DFT results

With r2SCAN+rVV10, we obtain for monoclinic BaSrFe2O5 [C2] a density ρ of 5.12 g/cm3 and a cohesive energy per atom of 5.50 eV atom⁻¹.
Calculations on orthorhombic PbLu2O4 [Cmcm] with r2SCAN+rVV10 yield a density ρ of 10.30 g/cm3, an energy above the lowest-energy combination of other phases of 107 meV per atom and a cohesive energy per atom of 6.44 eV atom⁻¹.
With PBE, we obtain for orthorhombic ErRuSi [Pnma] a density ρ of 9.29 g/cm3, an energy above the lowest-energy combination of other phases of -29 meV per atom and a Fermi-level density of states of 0.77 per eV per atom.
Calculations on tetragonal KAg2PSe4 [I-42m] with r2SCAN+rVV10 yield a density ρ of 4.93 g/cm3, an energy above the lowest-energy combination of other phases of 2 meV per atom and a cohesive energy per atom of 3.16 eV atom⁻¹.
Calculations on rhombohedral Li4Ti3Cl8 [R3m] (ISPIN = 1) with r2SCAN yield a density ρ of 2.86 g/cm3 and a cohesive energy per atom of 3.67 eV atom⁻¹.
Calculations on LaBi(BO3)2 [Pc] with PBE yield a density ρ of 6.11 g/cm3, an energy above the lowest-energy combination of other phases of 26 meV per atom and a cohesive energy per atom of 6.24 eV atom⁻¹.
With r2SCAN, we obtain for trigonal Mn3Ni2Cu4Al3 [P-3m1] a density ρ of 6.80 g/cm3, an energy above the lowest-energy combination of other phases of 26 meV per atom, a cohesive energy per atom of 4.09 eV atom⁻¹ and a Fermi-level density of states of 0.40 per eV per atom.
Calculations on NaGeB3 [Pm] with r2SCAN yield a density ρ of 3.45 g/cm3, an energy above the lowest-energy combination of other phases of 29 meV per atom and a cohesive energy per atom of 4.81 eV atom⁻¹.
Calculations on tetragonal BaNi2Si4 [I4/mmm] with r2SCAN yield a density ρ of 4.52 g/cm3, an energy above the lowest-energy combination of other phases of 160 meV per atom, a cohesive energy per atom of 4.59 eV atom⁻¹ and a Fermi-level density of states of 0.48 per eV per atom.
Calculations on tetragonal Mn8FeGe [P4/n] with r2SCAN yield a density ρ of 6.73 g/cm3, a cohesive energy per atom of 3.47 eV atom⁻¹ and a Fermi-level density of states of 0.56 per eV per atom.
Calculations on orthorhombic CoO(OH) [Pnnm] with r2SCAN yield a density ρ of 5.02 g/cm3, an energy above the lowest-energy combination of other phases of -21 meV per atom and a cohesive energy per atom of 4.43 eV atom⁻¹. In the lab, CoO(OH) (R-3m) shows a density of 4.6 g/cm³.
Calculations on rhombohedral Ca4CoO5 [R-3m] with r2SCAN+rVV10 yield a density ρ of 3.93 g/cm3, an energy above the lowest-energy combination of other phases of 59 meV per atom and a cohesive energy per atom of 5.62 eV atom⁻¹.
With PBE, we obtain for tetragonal BaF2 [P4/nmm] a density ρ of 5.16 g/cm3 and a cohesive energy per atom of 5.22 eV atom⁻¹. When BaF2 (Fm-3m) is measured, the density is 4.89 g/cm³ (printed as specific gravity) and the cohesive energy is 5.31 eV per atom (heats of formation).
Calculations on rhombohedral La2TeI2 [R-3m] with optB86b-vdW yield a density ρ of 5.74 g/cm3 and a Fermi-level density of states of 0.55 per eV per atom.
With r2SCAN, we obtain for hexagonal Zr5FeSb3 [P63/mcm] a density ρ of 7.76 g/cm3, a cohesive energy per atom of 5.22 eV atom⁻¹ and a Fermi-level density of states of 0.56 per eV per atom.
With vdW-DF-cx, we obtain for trigonal Mg3O(OH)4 [P-3m1] a density ρ of 2.59 g/cm3 and an energy above the lowest-energy combination of other phases of 17 meV per atom.
With r2SCAN, we obtain for orthorhombic ThMnSi2 [Cmcm] a density ρ of 7.64 g/cm3, a cohesive energy per atom of 5.25 eV atom⁻¹ and a Fermi-level density of states of 0.572 per eV per atom.
With r2SCAN, we obtain for La6Pd7Bi6 [C222] a density ρ of 9.31 g/cm3, an energy above the lowest-energy combination of other phases of 38 meV per atom, a cohesive energy per atom of 4.49 eV atom⁻¹ and a Fermi-level density of states of 0.064 per eV per atom.
With PBE, we obtain for CrAsO4 [I41md] a density ρ of 5.33 g/cm3, an energy above the lowest-energy combination of other phases of 60 meV per atom, a cohesive energy per atom of 4.74 eV atom⁻¹ and a Fermi-level density of states of 0.16 per eV per atom.
Calculations on orthorhombic Co3Be2P [P212121] (ISPIN = 1) with r2SCAN yield a density ρ of 6.76 g/cm3, a cohesive energy per atom of 4.46 eV atom⁻¹ and a Fermi-level density of states of 0.548 per eV per atom.
With PBE, we obtain for Ni2ZnGa2Bi [P-3m1] a density ρ of 8.20 g/cm3, an energy above the lowest-energy combination of other phases of 42 meV per atom, a cohesive energy per atom of 3.32 eV atom⁻¹ and a Fermi-level density of states of 0.37 per eV per atom.
With r2SCAN, we obtain for B2 ScZn [Pm-3m] a density ρ of 4.96 g/cm3, a cohesive energy per atom of 3.16 eV atom⁻¹ and a Fermi-level density of states of 0.75 per eV per atom.
With r2SCAN+U, we obtain for tetragonal CrF2 [P42/mmc] a density ρ of 0.97 g/cm3 and an energy above the lowest-energy combination of other phases of 149 meV per atom. Experiment gives CrF2 (monoclinic, P21/c) a density of 3.79 g/cm³.
Calculations on rhombohedral Sn3(PO4)F3 [R3] with r2SCAN+rVV10 yield a density ρ of 4.63 g/cm3, an energy above the lowest-energy combination of other phases of -9 meV per atom and a cohesive energy per atom of 4.75 eV atom⁻¹.